Computed values

| Formula | Symmetry | System | Method | Result |
|---|---|---|---|---|
| trigonal Cd2ZnS3 | P3m1 | - | PBEsol | polycrystalline shear modulus in the Voigt-Reuss-Hill approximation 20.67 GPa; E_VRH 56.08 GPa; elastic stiffness coefficient c11 95.38 GPa; elastic stiffness coefficient c12 48.64 GPa; elastic stiffness coefficient c13 46.33 GPa |
| fcc Cu | - | +1.6% biaxial strain parallel to (001) | PBE | basal-plane resistivity scaling figure of merit (ρ_0λ) 6.781 10⁻¹⁶ Ω m²; ρλ along the c-axis 6.902 10⁻¹⁶ Ω m²; average of the two in-plane principal stresses (tension taken as positive) 1.247 GPa |